Simulation summary

YMnAlS4 (Imma), Sn substituting for Al, 1 in 4
functional: PBEsol+DMFT
remark: not the ground state
largest lasting moment of a d shell in the paramagnet: 4.768 μB
largest instantaneous moment of a d shell: 4.793 μB

tetragonal Fe2AgAl3 (P4/mmm), (110) slab, 8.1 Å film
functional: PBEsol+DMFT
largest lasting moment of a d shell in the paramagnet: 1.503 μB
largest instantaneous moment of a d shell: 2.092 μB
mass enhancement of the quasiparticles: 2.647

orthorhombic ZrMoGe (Pnma), (100) slab, 3.5 Å film
functional: PBEsol+DMFT
largest lasting moment of a d shell in the paramagnet: 0.160 μB
largest instantaneous moment of a d shell: 1.811 μB
mass enhancement of the quasiparticles: 1.084

tetragonal RuPt12Pd3 (P4/mmm), substitutional Ga on the Pt site (site 3 of 5), 1 in 24
functional: PBEsol+DMFT
largest lasting moment of a d shell in the paramagnet: 0.345 μB
largest instantaneous moment of a d shell: 1.590 μB

angelellite (Fe4As2O11)
functional: PBEsol+DMFT
remark: not the ground state
largest lasting moment of a d shell in the paramagnet: 4.725 μB
largest instantaneous moment of a d shell: 4.750 μB

tetragonal MnCo4Ni4 (I4/mmm), (100) slab, 3.7 Å film
functional: PBEsol+DMFT
largest lasting moment of a d shell in the paramagnet: 3.446 μB
largest instantaneous moment of a d shell: 3.614 μB

trigonal ordered VW0.5Mo0.5S4 (P3m1), neutral S-site vacancy (site 6 of 8), 36-atom cell
functional: PBEsol+DMFT
largest lasting moment of a d shell in the paramagnet: 0.485 μB
largest instantaneous moment of a d shell: 1.809 μB

CrAs2 (C2/m), (100) surface, 7.6 Å film
functional: PBEsol+DMFT
largest lasting moment of a d shell in the paramagnet: 1.785 μB
largest instantaneous moment of a d shell: 2.569 μB